Calculated properties

When the reaction O-HfI3* + H2O → O-HfI2(OH)* + HI (co-reactant's ligand exchange; following O-H* + HfI4 → O-HfI3* + HI; the grafted Hf is bonded to one O and one OH of the surface) on α-cristobalite SiO2(101) with 4.9 single silanols per nm² (1.63 nm² cell) is calculated with transition-state theory on rev-vdW-DF2//r2SCAN+rVV10 (remark: r2SCAN+rVV10 missed its lab check on barriers; the products lie above the transition state), the log₁₀ of the rate of crossing the barrier from the gas, per free site, in s⁻¹, at p = 1 Torr and T = 200 °C is 4.3, the log₁₀ of the rate of crossing the barrier from the gas, per free site, in s⁻¹, at p = 1 Torr and T = 300 °C is 4.0, the log₁₀ of the rate of crossing the barrier from the gas, per free site, in s⁻¹, at p = 1 Torr and T = 400 °C is 3.8, the lg(k/s⁻¹), adsorbed state → TS, at 100 °C is 2.6, the lg(k/s⁻¹), adsorbed state → TS, at 200 °C is 4.8 and the lg(k/s⁻¹), adsorbed state → TS, at 300 °C is 6.3.